DFT results

Q: What does GGA-PBEsol give for the hexagonal MnCo(11-20) surface (space group P-6m2, #187) (6.1 Å film) (remark: doubtful)?
A: The ⟨d_NN⟩ is 2.323 Å, the film thickness t from the outermost nuclear positions is 4.665 Å and the shortest interatomic distance is 2.292 Å.

Q: What does SevenNet-0 (machine-learned potential) give for a neutral missing S atom (v_{S}) (site 2 of 2) in orthorhombic lithium hydrosulfide (space group Pmc21, #26) (24-atom cell, from the pure elements)?
A: The formation enthalpy is 2.26 eV.

Task: estimate the rSCAN result for the (010) surface of In2GaP3 (space group Imm2) (18.2 Å film) (remark: doubtful: it includes the strain energy of another functional's geometry).
Answer: surface energy γ 0.76 J/m^2

Q: What does rVV10 give for an atomically thin sheet of alpha-germanium selenide (4 layers)?
A: The ⟨d_NN⟩ is 2.606 Å, the thickness between the outermost atoms is 19.54 Å and the mean layer spacing is 5.628 Å.

Task: estimate the GGA-PBE result for the (001) surface of Sc4InN5 (space group I4/m) (4.5 Å film).
Answer: valence band maximum below the vacuum level 3.90 eV

Q: What does MACE-MPA-0 (machine-learned potential) give for HfNiGe (space group F-43m)?
A: The V/N is 16.7 Å^3/atom.

Task: estimate the PET-OMat-S (machine-learned potential) result for a neutral Li interstitial (Li_{i}) in tetragonal SrCaTi2O6 (space group I-42m, #121) (40-atom cell, from the pure elements).
Answer: formation enthalpy 0.35 eV

Q: What does r2SCAN meta-GGA give for a neutral P self-interstitial (P_{i}) in orthorhombic Ga4P3As (space group Amm2, #38) (32-atom cell, from the pure elements)?
A: The formation enthalpy is 3.86 eV.

Q: What does PBE+rVV10L give for a (100) thin film of TiMoSi2 (about 8 Å thick (on the ordered crystal's own axes), with Hf for the outermost Ti)?
A: The near-Fermi-level density of states (DOS, window half-width ≈ 0.2 eV) is 0.616 states/eV per atom.

Task: estimate the PBE+D3(BJ) result for trigonal Mo4S4SeTe3 (space group P3m1, #156).
Answer: cell parameter a 3.292 Å and c-axis lattice parameter 25.53 Å

Task: estimate the rev-vdW-DF2 result for monoclinic W3MoS4Te4 (space group Pm, #6).
Answer: ΔE_f -0.50 eV/atom

Q: What does r2SCAN meta-GGA give for the monoclinic NiCu5(100) surface (space group C2/m, #12) (6.1 Å film)?
A: The near-Fermi-level density of states (DOS, window half-width ≈ 0.2 eV) is 0.427 states/eV per atom.